First-principles data

1. NNb (space group P-6m2, No. 187), F interstitial, under 1 bar each of HF and H2, if no compound forms: r²SCAN+rVV10 on rescaled r²SCAN geometries (remark: not checked against measurements) base-10 logarithm of the solid solubility of fluorine at 100 °C in atoms per matrix atom -47.9, base-10 logarithm of the solid solubility of fluorine at 400 °C in atoms per matrix atom -29.0, base-10 logarithm of the solid solubility of fluorine at 800 °C in atoms per matrix atom -20.2
2. N6Ta5 (space group P63/mcm, No. 193), F interstitial, under 1 bar of F2, if no compound forms: r2SCAN meta-GGA (remark: not checked against measurements; the real crystal is probably full of vacancies, unlike this ideal one) base-10 logarithm of the solid solubility of fluorine at 400 °C in atoms per matrix atom -2.5, base-10 logarithm of the solid solubility of fluorine at 800 °C in atoms per matrix atom -3.3